Computed values

Ag4TeSe5 [I4/m]
functional: hybrid DFT (HSE06)
calculated E_gap: 0.00 eV

Hg8Cd3PtTe8S4 [Cm], treated as non-magnetic
functional: r2SCAN+rVV10
formation energy: -0.23 eV per atom

RhHf7O16 [P1], (110) surface
functional: DFT (r2SCAN)
remark: may be polar
surface formation energy: 1.50 J/m^2

Mn16Rh15GaSi16 [Cm]
functional: DFT (r2SCAN)
bulk modulus B0: 147 GPa

YMgZn17 [R3m]
functional: r2SCAN+rVV10
bulk modulus B0: 91 GPa

MnAlCl6 [P1]
functional: r2SCAN+rVV10
shear modulus of elasticity: 12 GPa
E: 31 GPa

Hf3GeO8 [I-42m]
functional: G0W0 with the Bethe-Salpeter equation (from r2SCAN)
G0W0-BSE energy of the first direct exciton: 6.39 eV
calculated exciton binding energy Eb accounted for in the optical band gap: 0.74 eV

Co10Ge3O16 [R-3m]
functional: r2SCAN+U
formation energy: -1.50 eV per atom